First-principles data

When wurtzite GaN with Mg on 8.33% of the cation sites and Ti on 8.33% of the cation sites ((0001) film at 0% biaxial strain, one quasi-random Ga40Mg4Ti4N48 cell) is calculated with r2SCAN+rVV10 (remark: not checked against measurements), the static dielectric constant perpendicular to c at fixed strain is 10.21 and the static dielectric constant along c at fixed strain is 11.87.

We ran r2SCAN+rVV10 on w-AlN:La with La at 16.7% of cation sites ((0001) film at -2% biaxial strain, one quasi-random Al40La8N48 cell) (remark: not checked against measurements) and found that its static dielectric constant perpendicular to c at fixed strain is 10.96 and its static dielectric constant along c at fixed strain is 12.98.

When wurtzite AlN co-doped with Ca (8.33% of cation sites) and Zr (8.33% of cation sites) ((0001) film at 0% biaxial strain, one quasi-random Al40Ca4Zr4N48 cell) is calculated with r2SCAN+rVV10 (remark: not checked against measurements), the static dielectric constant perpendicular to c at fixed strain is 9.01 and the static dielectric constant along c at fixed strain is 11.29.

We ran DFT (LDA) on hexagonal wurtzite AlN with a cation-site Ca fraction of 8.33% and an anion-site O fraction of 8.33% (stress-free, one quasi-random Al44Ca4N44O4 cell) and found that its static dielectric constant perpendicular to c at fixed strain is 8.28 and its static dielectric constant along c at fixed strain is 10.18.

When wurtzite AlN with Zn on 6.25% of the cation sites and W on 2.08% of the cation sites (stress-free, one quasi-random Al44Zn3WN48 cell) is calculated with DFT (r2SCAN), the static dielectric constant perpendicular to c at fixed strain is 8.27 and the static dielectric constant along c at fixed strain is 10.12.

We ran DFT (r2SCAN) on wurtzite ZnO with Mg on 58.3% of the cation sites (stress-free, one quasi-random Mg28Zn20O48 cell) (remark: not checked against measurements) and found that its static dielectric constant perpendicular to c at fixed strain is 6.49 and its static dielectric constant along c at fixed strain is 7.60.

When wurtzite GaN co-doped with Zn (16.7% of cation sites) and Nb (8.33% of cation sites) (stress-free, one quasi-random Ga36Zn8Nb4N48 cell) is calculated with DFT (PBEsol) (remark: not checked against measurements), the static dielectric constant perpendicular to c at fixed strain is 11.64 and the static dielectric constant along c at fixed strain is 13.19.

We ran DFT (PBEsol) on w-Al0.83Sc0.17N:Ga with Ga at 33.3% of cation sites (stress-free, one quasi-random Al24Ga16Sc8N48 cell) and found that its static dielectric constant perpendicular to c at fixed strain is 9.77 and its static dielectric constant along c at fixed strain is 11.76.

We ran DFT (PBEsol) on w-Al0.67Sc0.33N:Ga with Ga at 8.33% of cation sites ((0001) film at +1% biaxial strain, one quasi-random Al28Sc16Ga4N48 cell) (remark: not checked against measurements) and found that its static dielectric constant perpendicular to c at fixed strain is 10.29 and its static dielectric constant along c at fixed strain is 15.13.

We ran DFT (PBEsol) on O-doped wurtzite AlN with O on 6.25% of anion sites and charge-compensating vacancies on 2.08% of cation sites ((0001) film at +2% biaxial strain, Al47N45O3 cell) (remark: not checked against measurements) and found that its static dielectric constant perpendicular to c at fixed strain is 8.37 and its static dielectric constant along c at fixed strain is 10.64.

When hexagonal wurtzite Al0.75Sc0.25N with a cation-site Mg fraction of 2.08% and an anion-site O fraction of 2.08% (stress-free, one quasi-random Al35Sc12MgN47O cell) is calculated with r2SCAN+rVV10, the static dielectric constant perpendicular to c at fixed strain is 9.04 and the static dielectric constant along c at fixed strain is 12.01.

We ran r2SCAN+rVV10 on wurtzite AlN co-doped with Mg (8.33% of cation sites) and Hf (8.33% of cation sites) (stress-free, one quasi-random Al40Mg4Hf4N48 cell) and found that its static dielectric constant perpendicular to c at fixed strain is 8.32 and its static dielectric constant along c at fixed strain is 10.76.